Task: estimate the DFT-HSE06 result for the fluorine–vacancy complex (F_O–V_O) in monoclinic hafnium dioxide (No. 14) (charge 0, spin 1/2, on the O site with 4 Hf at a mean 2.20 Å and the O site with 3 Hf at a mean 2.08 Å, about C1 symmetry, nucleus: Hf with 7 O at 2.04 to 2.26 Å, 5.75 Å from the atom with the most spin) (remark: hardly checked against measurements for such a metal; the orbital term is left out, and may be large; the isotropic part lacks core polarization).
Answer: principal ¹⁷⁷Hf hyperfine value (smallest in size) 16.9 MHz, principal ¹⁷⁷Hf hyperfine value (middle in size) 17.9 MHz and principal ¹⁷⁷Hf hyperfine value (largest in size) 18.4 MHz

Task: estimate the DFT-HSE06 result for the nitrogen–vacancy complex (N_O–V_O) in zircon-type hafnium orthosilicate (charge 0, spin 1/2, about Cs symmetry, nucleus: Hf with 1 N at 2.11 Å and 7 O at 2.12 to 2.33 Å, 3.54 Å from the atom with the most spin) (remark: this charge is never the stable one; the isotropic part lacks core polarization).
Answer: principal ¹⁷⁷Hf hyperfine value (smallest in size) 60.5 MHz, principal ¹⁷⁷Hf hyperfine value (middle in size) 60.7 MHz and principal ¹⁷⁷Hf hyperfine value (largest in size) 71.8 MHz

Task: estimate the DFT-HSE06 result for the oxygen–oxygen complex (O_i–O_i) in hafnium zirconate (HfZrO4) (No. 7) (polar orthorhombic phase, Hf and Zr in alternate (001) planes, charge -1, spin 1/2, about C1 symmetry, nucleus: Hf with 8 O at 2.03 to 2.31 Å, 4.31 Å from the atom with the most spin) (remark: this charge is never the stable one; the isotropic part lacks core polarization).
Answer: principal ¹⁷⁷Hf hyperfine value (smallest in size) 5.44 MHz, principal ¹⁷⁷Hf hyperfine value (middle in size) 5.53 MHz and principal ¹⁷⁷Hf hyperfine value (largest in size) 17.2 MHz